Simulation summary

Q: What does B3LYP-D4/C-PCM give for the second transition state in the aqueous cleavage of the Si-O bond of Si(OH)3-OAl(OH)3⁻ (a cluster model of a silicate of Al) by water (3 further explicit waters, in pure water, associative path; at this point: Si-O breaks)?
A: The silicon–oxygen separation along the bond to the leaving group is 2.254 angstrom and the magnitude of the imaginary frequency ν‡ is 146 cm-1.

Q: What does B3LYP-D4/C-PCM give for the third transition state in the aqueous cleavage of the Si-O bond of Si(OSiH3)2(OH)-OSiH3 (a cluster model of SiO2) by water (helped by ethylenediamine) (3 further explicit waters, etchant at 1 mol/L, associative path; at this point: Si-O breaks)?
A: The silicon–oxygen separation along the bond to the leaving group is 2.374 angstrom and the magnitude of the imaginary frequency ν‡ is 152 cm-1.

Task: estimate the B3LYP-D4/C-PCM result for the first intermediate in the aqueous cleavage of the Si-O bond of SiF3-OSiH3 (a cluster model of SiO2) by acid hydrolysis with H3O⁺ (3 further explicit waters, etchant at 1 mol/L, associative path; at this point: adduct).
Answer: silicon–oxygen separation along the bond to the leaving group 1.630 angstrom

Task: estimate the B3LYP-D4/C-PCM result for the third transition state in the aqueous cleavage of the Si-O bond of SiF3-OAs(OH)2 (a cluster model of arsenic-doped oxide) by HF (3 further explicit waters, etchant at 1 mol/L, associative path; at this point: H transfer).
Answer: silicon–oxygen separation along the bond to the leaving group 1.807 angstrom and magnitude of the imaginary frequency ν‡ 516 cm-1

Q: What does B3LYP-D4/C-PCM give for the first transition state in the aqueous cleavage of the Si-O bond of Si(OSi(OH)3)2(OH)-OSi(OH)3 (a cluster model of SiO2) by OH⁻ (3 further explicit waters, etchant at 1 mol/L, associative path; at this point: Si-O forms)?
A: The silicon–oxygen separation along the bond to the leaving group is 1.639 angstrom, the magnitude of the imaginary frequency ν‡ is 114 cm-1, the length of the forming Si–O bond is 2.269 angstrom and the angle between the forming bond and the leaving-group bond is 81 °.

Q: What does B3LYP-D4/C-PCM give for the third intermediate in the aqueous cleavage of the Si-O bond of Si(OSiH3)2F-OSiH3 (a cluster model of SiO2) by water (helped by NH4⁺) (3 further explicit waters, etchant at 1 mol/L, associative path; at this point: adduct)?
A: The silicon–oxygen separation along the bond to the leaving group is 1.980 angstrom.

Q: What does ωB97X-D3(BJ) give for the transition state of the gas-phase silylation Rh(acac)(cod) + Si2H6 → Rh(SiH3)(cod) + SiH3OC(CH3)(CHC(CH3)(O)) (singlet path, step 2 of 2; acac: acetylacetonate, cod: 1,5-cyclooctadiene)?
A: The r_Si–O (bond formed during the reaction) is 1.76 angstrom and the Mayer bond order of the Si–O bond formed in the reaction is 0.73.

Q: What does B3LYP-D4/C-PCM give for the intermediate in the aqueous cleavage of the Si-O bond of Si(OH)3-OZr(OH)3 (a cluster model of a silicate of Zr) by F⁻ (3 further explicit waters, etchant at 1 mol/L, associative path; at this point: adduct)?
A: The silicon–oxygen separation along the bond to the leaving group is 1.807 angstrom, the internuclear separation R(Si–F) of the new bond is 1.733 angstrom and the angle θ between the newly formed bond and the bond to the leaving group (LG) is 177 °.